## Cd3ZnTe4 in P3m1
r2SCAN results
me*: 0.10 m0

## Rb2PBr5 in I4mm
rMGGAC results
me*: 0.71 m0